Calculated properties

rhombohedral SnZn₂SiO₆ (R3), Ga substituting for Zn (6-fold site), 1 in 8 by DFT-PBE -> lattice constant a 5.164 Å, lattice constant c 13.95 Å, mean distance from the doped site to its 6 nearest neighbours 2.085 Å, change in volume per atom 1.109 %
Al3GaO6 (R3), Sn substituting for Al (site 2 of 3), 8.33% Sn by DFT-r2SCAN -> lattice constant a 4.891 Å, lattice constant c 13.15 Å, mean distance from the doped site to its 6 nearest neighbours 2.164 Å, change in volume per atom 3.486 %
TaNb2CN2 (P3m1), Pb substituting for Nb (next to 3 C and 3 N), 1 in 8 by DFT-PBE -> lattice constant a 3.023 Å, lattice constant c 8.721 Å, mean distance from the doped site to its 6 nearest neighbours 2.480 Å, change in volume per atom 3.368 %
orthorhombic Pt₂MoSi₃ (Pmc2₁), Zn substituting for Si (next to 2 Mo, 4 Pt and 2 Si), 1 in 12 by DFT-PBEsol -> lattice constant a 3.485 Å, lattice constant b 9.189 Å, lattice constant c 5.467 Å, mean distance from the doped site to its 8 nearest neighbours 2.616 Å, change in volume per atom 0.349 %
Y2Al3SnSi (Cm), Sb substituting for Sn, 1 in 4 by DFT-PBEsol -> lattice constant a 10.39 Å, lattice constant b 4.096 Å, lattice constant c 6.809 Å, mean distance from the doped site to its 9 nearest neighbours 2.950 Å, change in volume per atom -0.027 %
NiCu2 (Fm-3m), Ga substituting for Cu, 1 in 16 by DFT-PBE -> lattice constant a 5.509 Å, mean distance from the doped site to its 4 nearest neighbours 2.364 Å, change in volume per atom 0.975 %
NbSSe, P substituting for Se in a sheet, 1 in 12 by DFT-PBEsol -> lattice constant a 3.354 Å, height between the outermost atoms 3.340 Å, mean distance from the doped site to its 3 nearest neighbours 2.462 Å, change in area per atom -0.210 %
hexagonal TiO₂ (P6₂22) by DFT-PBEsol -> lattice constant a 5.713 Å, lattice constant c 6.275 Å